At the GGA-PBEsol level, a (001) slab of W$_{5}$V$_{2}$ (t$_{film}$ ≈ 14 Å, surface ∥ parent {310}_cubic, outermost W → Mo) shows a work function of 3.80 eV.

At the r²SCAN level, a (10-10) slab of Ga$_{3}$RhY$_{2}$ (film thickness ~14 Å, plane indexed on the ordered lattice, Pb replacing the outermost Ga atoms) shows a work function of 3.13 eV.

At the HSE level, the (010) surface of Sc3In2Te6 (C2/m) (12.3 Å film) shows a work function of 5.23 eV.

According to GGA-PBEsol, Zn$_{2}$Rh$_{3}$Zr (10-10) (P-3m1) (11.3 Å slab) has a work function of 4.07 eV.

At the HSE level, Al$_{2}$CuNi (110) (Fm-3m) (10.3 Å slab) (remark: doubtful) shows a work function of 4.71 eV.

At the HSE level, the (001) surface of MgV5Ru6 (Immm) (12.6 Å film) shows a work function of 4.97 eV.

According to r²SCAN, a neutral Ni-on-Se antisite (NiSe) in a sheet of Ni$_{5}$SiSe$_{2}$ (32-atom simulation cell) (remark: doubtful) has a work function of 4.38 eV.

At the GGA-PBEsol level, the (001) surface of NiBi2O6 (P42/mnm) (4.9 Å film) shows a work function of 5.20 eV.

At the optB86b-vdW level, MoTaSi (001) (Pnma) (8.0 Å slab) shows a work function of 4.72 eV.

According to GGA-PBEsol, Ga$_{4}$Cu$_{4}$Sr (100) (I4/m) (8.3 Å slab) has a work function of 4.21 eV.

According to HSEsol, a (10-10) slab of La$_{2}$GdO$_{3}$ (film thickness ~9 Å, plane indexed on the ordered lattice, Lu replacing the outermost La atoms) (remark: doubtful: this k-mesh is coarse for a metal) has a work function of 3.45 eV.

According to GGA-PBEsol, Mo$_{8}$Nb$_{2}$Hf (001) (C2/m) (6.9 Å slab) has a work function of 3.86 eV.

At the GGA-PBEsol level, Y$_{4}$CS$_{3}$ (100) (I4/mmm) (8.1 Å slab) shows a work function of 2.61 eV.

At the r²SCAN level, Nb$_{9}$Ta (101) (P4/mmm) (12.8 Å slab) shows a work function of 3.60 eV.

At the GGA-PBEsol level, the (11-20) surface of InGa4Bi (P6/mmm) (11.8 Å film) shows a work function of 4.18 eV.

At the vdW-DF3-opt2 level, Pd$_{3}$Pt$_{3}$Mo (0001) (P6$_{3}$/m) (4.5 Å slab) shows a work function of 5.55 eV.